Simulation summary

| crystal | system | method | remark | minimum bond distance r_min(Si–Si) [Å] | longest Si-Si bond distance [Å] | silicon–manganese bond distance to the adsorbate [Å] |
|---|---|---|---|---|---|---|
| H-terminated Si(100)-(2×1) (one H per dimer atom) | surface Si atom (bonded to 3 Si, and to Mn of the adsorbate; 0.1 Å above the adsorbate-free surface's top heavy atom) beside the adsorbed product of the step Si-H* + MnCp2 → Si-Mn(C5H5)* + CpH, coverage 0.85 per nm² | r²SCAN+rVV10 | the product may have lower forms | 2.36 | 2.42 | 2.44 |